DFT results

[harmonic transition-state theory on rev-vdW-DF2] dissociation of adsorbed Co(CH2CHCH2)(CO)3 into adsorbed Co(CH2CHCH)(CO)3 and H on CH3-precovered Co/Si-terminated CoSi(100) (5.1 CH3/nm²), in-plane cell area 1.56 nm² (remark: this method missed its lab check on clean surfaces' barriers; may be too fast, as any rise to the separated fragments isn't counted): log10 k_fwd (s⁻¹) at 200 °C = 7.5, log10 k_fwd (s⁻¹) at 300 °C = 8.5, log10 k_fwd (s⁻¹) at 400 °C = 9.2, log10 of the reactive sticking coefficient at 300 °C, neglecting site blocking by the layer = -0.7
[r²SCAN+rVV10] a free-standing (101) film of 8 cation layers cut from polar orthorhombic (Pca21) Hf0.5Zr0.5O2, polar axis c, Hf and Zr in alternate planes, with 2 × (O replaced by 2 F) on each face per 37 Å² cell (remark: not checked against measurements; it may have no barrier to the lower form; only metastable; the k-mesh can miss a band edge): electron affinity from the bulk CBM at the positive polar surface = 4.17 eV